We ran r²SCAN+U on PuOF2 (C2/c) and found that its Vzz(O) is -0.69 ×10²¹ V/m², its EFG asymmetry parameter η at the O site is 0.09, its magnitude of e²qQ/h at the O site is 0.430 MHz, its highest-frequency O NQR line is 0.129 MHz, its Vzz(F) is 4.40 ×10²¹ V/m² and its EFG asymmetry parameter η at the F site is 0.51.

We ran r²SCAN on BiInPt2Ti2 (No. 122) and found that its Ti 3d electron count per atom (filled states) is 2.8, its band center ε_3d − E_VBM of occupied Ti states is -1.64 eV, its Pt 5d electron count per atom (filled states) is 8.9, its band center ε_5d − E_VBM of occupied Pt states is -3.86 eV, its In 5s electron count per atom (filled states) is 1.3 and its band center ε_5s − E_VBM of occupied In states is -5.89 eV.

We ran r²SCAN on Mo3Lu2Ba6O18 (No. 166) and found that its Vzz(Lu) is 2.74 ×10²¹ V/m², its EFG asymmetry parameter η at the Lu site is 0.00, its magnitude of e²qQ/h at the Lu site is 231 MHz and its highest-frequency Lu NQR line is 49.5 MHz.

When ZrPS (No. 71) is calculated with r²SCAN, the L* is 68, the CIE a* is -1, the CIELAB b* is -6 and the CIELAB chroma C* is 6.

We ran r²SCAN+rVV10 on PuScCs2Br6 (No. 225) and found that its formation energy from the elements is -1.9 eV atom⁻¹.

We ran r²SCAN+rVV10 on Bi3InTe4 (I4/mmm) and found that its plasma frequency ωp is 6.21 eV, its root mean square (RMS) electron velocity on the Fermi surface is 9.63 ×10⁵ m/s, its resistivity–mean free path product (ρλ) is 13.6 ×10⁻¹⁶ Ω m², its min. plasma freq. is 5.43 eV, its maximum plasma energy ħω_p is 6.57 eV and its ρ0λ along the best axis is 12.5 ×10⁻¹⁶ Ω m².

We ran r²SCAN on Co7Sm2B3 (No. 191) and found that its D_calc is 8.78 g cm⁻³.

We ran r²SCAN on HfUK2N4 (No. 10) and found that its Bader partial charge averaged over K sites is 0.78 e, its Bader partial charge averaged over U sites is 2.49 e, its Bader partial charge averaged over Hf sites is 2.40 e and its Bader partial charge averaged over N sites is -1.61 e.